Computed values

monoclinic SiAs (space group No. 12); r²SCAN+rVV10; static dielectric constant κ: 10.1
Li2RhH3 (space group I4/mmm); r²SCAN+rVV10; volume: 7.7 Å³ per atom
LiB2N2I (space group Imm2); hybrid DFT (HSE06); theoretical VBM–CBM gap: 4.88 eV
Ca2Zn6Ge3 (space group No. 189); r²SCAN, for the best-conducting or the mean polarisation; photon energy at which the interband ε_2 reaches 1 for the best-conducting or the mean polarization: 0.37 eV; lowest plasmon excitation energy (polarization-averaged or polarized along the best-conducting direction): 13.53 eV